compound, case, functional, remark, result
gas-phase ligand exchange Ni(CH2CHCH2)Cp + SiH3N(CH3)2 → Ni(N(CH3)2)Cp + SiH3CH2CHCH2, -, r2SCAN-D4//ωB97X-D3(BJ), not checked against measurements, activation enthalpy at 298 K relative to the separated reactants on the triplet surface 137.7 kJ mol⁻¹
cubic diamond (carbon), "Hf substitutional (Hf_C), defect charge q = 0, n_def = 1 × 10^20 cm^-3, T = 300 K, RTA solution", HSE06 (partly with r2SCAN force constants) + T-matrix and Boltzmann transport, "the same calculation in r2SCAN missed its lab check; from a small supercell, whose images affect the defect strongly", frequency at which the cumulative κL reaches 50% of its total 13 THz; phonon mean free path ℓ at which the normalised accumulated κ is 50% 110 nm
Sn-doped tetragonal Hf₀.₅Zr₀.₅O₂ (P42/nmc) with 6.25% of the cation sites substituted, "zero pressure, one Hf₁₅Zr₁₅Sn₂O₆₄ SQS", r²SCAN, "not checked against measurements; the tetragonal cell is distorted, and is tetragonal only on average", mean optical dielectric constant 4.84
a-In–Ga–Zn–O with cation ratio In:Ga:Zn = 1:2:1, "Ga atom (neighbours O at 1.78, 1.79 and 1.89 Å; nearest metal Zn at 2.73 Å; 1.83 Å from the defect) at an O vacancy holding one H (charge 0; as H on metal; the missing O was bonded to 1 In and 2 Ga; nearest metals In at 1.5 Å, Ga at 1.8 Å, Zn at 2.3 Å, Ga at 2.8 Å and Zn at 3.7 Å)", HSE06 on r2SCAN geometries, a learned potential made the glass; this form is never the stable one in HSE06, l = 0 component of the spin population in the atom's PAW augmentation sphere 0.026 electrons; p-electron spin moment of the atom within its PAW sphere 0.066 electrons; d spin density integrated over the atom's PAW sphere 0.017 electrons
baddeleyite-type hafnium oxide, "Rh replacing Hf (Rh_Hf), charge -3, atom: Rh with 4 O at 1.99 to 2.10 Å and 1 Hf at 2.70 Å, part of the defect", r2SCAN ΔSCF, "such values missed their lab check, which had only other elements", Rh 3d XPS chemical shift vs. Rh on the Hf site (q = -1) -3.25 eV; initial-state Rh 3d binding-energy shift with respect to the Rh_Hf defect with charge -1 -3.05 eV; final-state screening term in ΔEB(Rh 3d) relative to Rh_Hf(q = -1) -0.20 eV
wurtzite Al0.75Sc0.25N with Be on 2.08% of the cation sites and O on 2.08% of the anion sites, "stress-free, one quasi-random Al35Sc12BeN47O cell, single domain", r²SCAN, not checked against measurements, second-order elastic constant C11 324 GPa; second-order elastic constant C12 143 GPa; second-order elastic constant C13 125 GPa; second-order elastic constant C33 246 GPa; second-order elastic constant C44 106 GPa
low-density non-crystalline InGaZnO₄ (mass density 4.75 g/cm³), "In atom (bonded to 5 O; 3.70 Å from the defect) at an O vacancy holding one H (charge -1; as H on metal; the missing O was bonded to 1 In, 1 Ga and 1 Zn; nearest metals In at 1.7 Å, Zn at 1.8 Å, Ga at 2.3 Å, In at 3.7 Å and In at 4.2 Å)", r²SCAN, "not checked against measurements; a learned potential made the glass; metals trap two of the electrons, and in HSE06 such forms are almost never as stable as charge +1; without the cell's charged background, about 0.2 eV higher per unit of positive charge; with the core hole its sign may differ", "initial-state In 1s core-level binding energy shift relative to the In average in the defect-free film -0.11 eV; In 1s binding energy shift in the initial-state approximation, relative to the same atom without the defect 0.01 eV"
monoclinic HfO2(010) between W(110) electrodes with 5.6 more O per nm², Hf atom (bonded to 7 O at 2.00 to 2.30 Å; bonded to the added O; 2.7 Å into the monoclinic HfO2(010) from the electrode's outer plane) at interstitial O (1.5 Å into the monoclinic HfO2(010) from the electrode's outer plane) in a stack, r2SCAN ΔSCF, "atoms' shifts narrowly missed their lab check; one small model of the interface; without the defect, a final state screened by an electron from the metal, up to 1 eV under the poorly screened one; a final state screened by an electron from the metal, up to 1 eV under the poorly screened one; the frozen core made Hf's shifts 21% too large in test molecules", Hf 4f core-level shift relative to the same atom in the defect-free structure -0.01 eV